First-principles data

Q: What does HSE06 hybrid DFT give for free-standing monolayer GaS?
A: The calculated band gap is 3.24 eV.

Task: estimate the r2SCAN meta-GGA result for a Zn atom (bonded to 4 O; 3.90 Å from the defect) at interstitial H (charge +1; as a hydroxyl; nearest metals In at 2.6 Å, In at 2.7 Å, Zn at 3.0 Å, Zn at 3.6 Å and Zn at 3.8 Å) in underdense amorphous InGaZnO4 of density 4.75 g/cm³ (remark: such values missed their lab check; a learned potential made the glass).
Answer: quadrupole coupling C_Q of ⁶⁷Zn 23.8 MHz and field-gradient asymmetry η 0.81

Q: What does r2SCAN meta-GGA give for a near-interfacial In DB backed by one O and two As in the HfO2/InAs(001) heterostructure (In-terminated substrate) (0.3 Å into the InAs from interface 1, the upper cation-terminated (001) face of InAs against HfO2, total charge +1, reaction: In-H + H in a bond of the channel → bare In + H2) (remark: one path at one site in one model; the bonds that change differ from those named; only H's modes are counted; not checked against measurements)?
A: The zero-point correction to the forward barrier (with hydrogen) is -0.029 eV, the zero-point correction to the forward barrier (with deuterium) is -0.021 eV, the zero-point correction to the reverse barrier (with hydrogen) is -0.055 eV, the zero-point correction to the reverse barrier (with deuterium) is -0.039 eV, the zero-point correction to the reaction energy (with hydrogen) is 0.026 eV and the zero-point correction to the reaction energy (with deuterium) is 0.018 eV.

Task: estimate the transition-state theory on HSE06-D3(BJ)//r2SCAN+rVV10 result for the reaction [C4H7O2]* + MoO2Cl2 → Cl* + [C4H7O2]MoO2Cl* at a full inhibitor layer of butanoic acid (bound by nPrCOOH + OH* → C4H7O2* + H2O; 4.5 per nm²) on amorphous Al2O3 with 7.2 OH/nm² (1.11 nm² cell, gas at 10 Pa) (remark: not checked against measurements; an unconfirmed saddle; in the adsorbed product the ligand only bridges to the surface; one patch of a glass that a learned potential made; the product can fall back, so it assumes a further step that takes 1 s; the slab has a lower form; with estimated vibrations).
Answer: log10 of the net rate per site in s⁻¹, ignoring competing reactions (250 °C) -18.5, log10 of the net rate per site in s⁻¹, ignoring competing reactions (400 °C) -17.4 and log10 of the net rate per site in s⁻¹, ignoring competing reactions (550 °C) -16.6